DFT results

We ran r²SCAN on B$_{26}$Co$_{62}$Si$_{12}$ glass (remark: a learned potential made the glass) and found that its gravimetric density is 7.556 g/cm3, its mean coordination number (MCN) is 11.7, its average distance between bonded atoms is 2.360 Å and its formation energy per atom is -0.0857 eV atom⁻¹.
We ran r2SCAN+rVV10 on amorphous SiAlBO$_x$N$_y$ (Si:Al:B = 51:38:11, O:N = 59:41) (remark: a learned potential made the glass) and found that its gravimetric density is 2.803 g/cm3, its E is 154 GPa, its mean coordination of the cations is 4.00, its average distance between bonded atoms is 1.728 Å and its formation energy per atom is -2.16 eV atom⁻¹.
We ran r2SCAN+rVV10 on amorphous Hf$_{0.5}$Nb$_{0.38}$Ta$_{0.12}$O$_{2.25}$ (remark: a learned potential made the glass) and found that its gravimetric density is 7.011 g/cm3, its E is 104 GPa, its mean coordination of the cations is 5.99, its average distance between bonded atoms is 2.037 Å and its formation energy per atom is -3.28 eV atom⁻¹.
We ran r²SCAN on amorphous Mo$_5$N$_{17}$Ni$_{56}$W$_{22}$ (remark: a learned potential made the glass) and found that its gravimetric density is 11.55 g/cm3, its mean coordination number (MCN) is 10.5, its average distance between bonded atoms is 2.510 Å and its formation energy per atom is 0.0737 eV atom⁻¹.
We ran r2SCAN+rVV10 on amorphous Zn$_{0.74}$In$_{0.26}$O$_{1.13}$ (remark: a learned potential made the glass) and found that its gravimetric density is 6.003 g/cm3, its E is 93.8 GPa, its mean coordination of the cations is 4.48, its average distance between bonded atoms is 2.038 Å and its formation energy per atom is -1.59 eV atom⁻¹.
When amorphous Si61Ca39 oxide is calculated with r2SCAN+rVV10 (remark: a learned potential made the glass), the gravimetric density is 2.724 g/cm3, the E is 69.5 GPa, the mean coordination of the cations is 4.83, the average distance between bonded atoms is 2.004 Å and the formation energy per atom is -3.15 eV atom⁻¹.
When amorphous Zn43Ga40Sn17 oxide is calculated with r2SCAN+rVV10 (remark: a learned potential made the glass), the gravimetric density is 5.555 g/cm3, the E is 104 GPa, the mean coordination of the cations is 4.59, the average distance between bonded atoms is 1.964 Å and the formation energy per atom is -1.78 eV atom⁻¹.
When amorphous Hf$_{0.67}$Si$_{0.27}$Ti$_{0.06}$O$_2$ is calculated with r2SCAN+rVV10 (remark: a learned potential made the glass), the gravimetric density is 7.037 g/cm3, the E is 116 GPa, the mean coordination of the cations is 5.57, the average distance between bonded atoms is 1.995 Å and the formation energy per atom is -3.46 eV atom⁻¹.
We ran r2SCAN+rVV10 on amorphous Si$_{0.59}$Al$_{0.24}$Sr$_{0.17}$O$_{1.71}$ (remark: a learned potential made the glass) and found that its gravimetric density is 2.765 g/cm3, its E is 71.1 GPa, its mean coordination of the cations is 4.53, its average distance between bonded atoms is 1.916 Å and its formation energy per atom is -3.10 eV atom⁻¹.
We ran r2SCAN+rVV10 on amorphous As$_{10}$Ge$_{28}$Se$_{52}$Si$_{10}$ (remark: a learned potential made the glass) and found that its gravimetric density is 4.234 g/cm3, its E is 23.3 GPa, its mean coordination number (MCN) is 2.85, its average distance between bonded atoms is 2.412 Å and its formation energy per atom is -0.186 eV atom⁻¹.
We ran r2SCAN+rVV10 on amorphous Y$_{0.83}$Si$_{0.17}$O$_{1.585}$ (remark: a learned potential made the glass) and found that its gravimetric density is 4.752 g/cm3, its E is 106 GPa, its mean coordination of the cations is 5.87, its average distance between bonded atoms is 2.213 Å and its formation energy per atom is -3.70 eV atom⁻¹.
When amorphous Al50Si50 oxynitride with 45% N is calculated with r2SCAN+rVV10 (remark: a learned potential made the glass), the gravimetric density is 2.943 g/cm3, the E is 173 GPa, the mean coordination of the cations is 4.13, the average distance between bonded atoms is 1.770 Å and the formation energy per atom is -2.16 eV atom⁻¹.
We ran r²SCAN on Fe$_{0.6}$Nb$_{0.2}$Si$_{0.2}$ glass (remark: a learned potential made the glass) and found that its gravimetric density is 7.298 g/cm3, its mean coordination number (MCN) is 12.4, its average distance between bonded atoms is 2.653 Å and its formation energy per atom is -0.0808 eV atom⁻¹.
We ran r2SCAN+rVV10 on amorphous La65Hf35 oxynitride with 22% N (remark: a learned potential made the glass) and found that its gravimetric density is 7.289 g/cm3, its E is 90.1 GPa, its mean coordination of the cations is 6.11, its average distance between bonded atoms is 2.362 Å and its formation energy per atom is -3.21 eV atom⁻¹.
We ran r2SCAN+rVV10 on amorphous Si$_{0.62}$Al$_{0.21}$Ba$_{0.11}$Y$_{0.06}$O$_{1.755}$ (remark: a learned potential made the glass) and found that its gravimetric density is 2.971 g/cm3, its E is 69.2 GPa, its mean coordination of the cations is 4.59, its average distance between bonded atoms is 1.941 Å and its formation energy per atom is -3.13 eV atom⁻¹.
When amorphous Ga6Ge5Te78Se11 is calculated with r2SCAN+rVV10 (remark: a learned potential made the glass), the gravimetric density is 5.503 g/cm3, the E is 20.7 GPa, the mean coordination number (MCN) is 2.45, the average distance between bonded atoms is 2.727 Å and the formation energy per atom is 0.00873 eV atom⁻¹.